Computed values

Compound & Symmetry & System & Functional & Remark & Result \\
\hline
SnAu4Ag & F-43m, #216 & - & MACE-MPA-0 (machine-learned potential) & - & speed of sound (longitudinal, polycrystalline) 2.860 km s⁻¹; polycrystalline shear wave velocity 1.052 km s⁻¹; Debye temperature ΘD from the average sound velocity 129.8 K \\
Zn8Se5Te3 & P3m1 & - & r2SCAN+D3(BJ) & doubtful: it includes the strain energy of another functional's geometry & enthalpy of formation -0.68 eV atom⁻¹ \\
YScN2 & Pmmn & +0.75% biaxial strain in the (001) plane & GGA-PBEsol & - & lowest ω_opt(Γ) (< 0 if imaginary) 91.30 cm-1 \\
NaBO2 & C2/c, #15 & - & rVV10 & - & lowest ω_opt(Γ) (< 0 if imaginary) 72.71 cm-1 \\